Computed values

[HSE06 on r2SCAN+rVV10 geometries] polar orthorhombic (Pca21) ZrO2 with Y on 3.12% of the cation sites, Sc on 3.12% of the cation sites and compensating vacancies on 1.56% of the O sites, stress-free, one quasi-random Zr30YScO63 cell, uniform polarization reversal through the tetragonal structure (remark: not checked against measurements): barrier height for polarization switching = 31.5 meV per formula unit
[LDA] In-doped wurtzite AlN with In on 33.3% of cation sites, (0001)-oriented film at -2% biaxial strain, single Al32In16N48 special quasirandom structure, lowest unconstrained polarization-switching path found for 48 formula units (remark: not checked against measurements): barrier height for polarization switching = 104.8 meV per formula unit
[r2SCAN+rVV10] polar orthorhombic (Pca21) HfO2 with Y on 3.12% of the cation sites, Sc on 3.12% of the cation sites and compensating vacancies on 1.56% of the O sites, stress-free, one quasi-random Hf30YScO63 cell, uniform polarization reversal through the tetragonal structure (remark: not checked against measurements): barrier height for polarization switching = 66.3 meV per formula unit, energy difference between the reversed and initial states at fixed dopant positions = 10.0 meV per formula unit, P_s along c (ΔP/2) = 49.8 μC/cm2
[r²SCAN] Gd-doped wurtzite Ga0.75Sc0.25N with Gd on 4.17% of cation sites, zero pressure, single Ga34Sc12Gd2N48 SQS realization, uniform (no nucleation or domain walls) switching through the layered hexagonal structure (remark: not checked against measurements): barrier height for polarization switching = 260.1 meV per formula unit, energy difference between the reversed and initial states at fixed dopant positions = 4.6 meV per formula unit
[PBEsol] Pca2₁ Hf0.5Zr0.5O2, (111)-oriented film at +1% biaxial strain, single Hf16Zr16O64 special quasirandom structure, lowest unconstrained polarization-switching path found for 32 formula units (remark: not checked against measurements): barrier height for polarization switching = 54.7 meV per formula unit
[HSE06 on r2SCAN+rVV10 geometries] polar orthorhombic (Pca21) HfO2 with Ba on 9.38% of the cation sites and compensating vacancies on 4.69% of the O sites, stress-free, one quasi-random Hf29Ba3O61 cell, uniform polarization reversal with oxygen crossing the cation planes, through Pbcm (remark: not checked against measurements; a more distorted form of the stress-free polar phase is lower; includes an atom's hop to another site): barrier height for polarization switching = 116.5 meV per formula unit
[PBEsol] GaN (wurtzite), Ca content 33.3% and Ta content 16.7% of cation sites, no applied stress, one quasirandom Ga24Ca16Ta8N48 supercell, lowest-energy route found for polarity inversion of 48 f.u., path unconstrained (remark: not checked against measurements): barrier height for polarization switching = 26.6 meV per formula unit
[r2SCAN+rVV10] polar orthorhombic (Pca21) Hf0.5Zr0.5O2 with Ti on 6.25% of the cation sites, (111) film, 0% biaxial strain, Hf15Zr15Ti2O64 SQS cell, homogeneous polarization switching via the tetragonal phase (remark: not checked against measurements): barrier height for polarization switching = 57.3 meV per formula unit, energy difference between the reversed and initial states at fixed dopant positions = 2.4 meV per formula unit, P_s along c (ΔP/2) = 53.5 μC/cm2, spontaneous polarization P_s perpendicular to the film plane = 31.2 μC/cm2
[LDA] wurtzite GaN with Gd on 41.7% of the cation sites, stress-free, one quasi-random Ga28Gd20N48 cell, uniform polarization reversal through the layered hexagonal structure (remark: not checked against measurements): barrier height for polarization switching = 194.7 meV per formula unit, energy difference between the reversed and initial states at fixed dopant positions = -9.9 meV per formula unit
[HSE06 on r2SCAN+rVV10 geometries] In-doped wurtzite AlN with In on 16.7% of cation sites, Al40In8N48 SQS (one configuration), (0001) film strained biaxially by +1%, homogeneous +P to -P or reverse switching through the layered hexagonal structure (remark: not checked against measurements): barrier height for polarization switching = 432.5 meV per formula unit
[LDA] polar orthorhombic (Pca21) HfO2, (111) film at +3% biaxial strain, lowest unconstrained path found for polarization reversal in 32 formula units (remark: not checked against measurements): barrier height for polarization switching = 26.5 meV per formula unit
[LDA] Al,Sc-codoped polar orthorhombic (Pca2_1) ZrO2 with Al on 3.12% and Sc on 3.12% of the cation sites and compensating vacancies on 1.56% of the O sites, no applied stress, one quasirandom Zr30AlScO63 supercell, lowest-energy route found for polarity inversion of 32 f.u., path unconstrained (remark: not checked against measurements): barrier height for polarization switching = 30.4 meV per formula unit